Simulation summary

DFT-r2SCAN run on rhombohedral MnW2O7 (R-3, No. 148) finished: calculated bandgap energy = 2.25 eV
HSEsol run on SrH2 (P63/mmc) finished: calculated bandgap energy = 2.01 eV
DFT-r2SCAN run on cubic Zn2Ti3O8 finished: calculated bandgap energy = 3.13 eV
DFT-r2SCAN run on YAuZn (Imm2) finished: calculated bandgap energy = 0.00 eV
r2SCAN+rVV10 run on trigonal Ce2(CN2)N2 (P-3m1, No. 164) finished: calculated bandgap energy = 1.22 eV
DFT-HSE06 run on CsRb2P (P63mc) finished: calculated bandgap energy = 0.52 eV
r2SCANh run on pyrite-type SnO2 finished: calculated bandgap energy = 2.57 eV; vs observed: SnO2 (P42/mnm): band gap = 3.6 eV (bulk)
DD-r2SCANH with spin-orbit coupling run on tetragonal Cu2BeTiS4 (P-42m, No. 111) finished: calculated bandgap energy = 1.70 eV
DFT-r2SCAN run on hexagonal LiMn2N2 (P63/mmc, No. 194) finished: calculated bandgap energy = 0.00 eV
r2SCANh run on tetragonal Sr2LuTaO6 (I4/m, No. 87) finished: calculated bandgap energy = 5.19 eV
r2SCAN+U run on LiCr2F6 (P42/mmc) finished: calculated bandgap energy = 2.87 eV
r2SCANh run on rhombohedral Y(IO3)2Cl (R-3m, No. 166) finished: calculated bandgap energy = 4.14 eV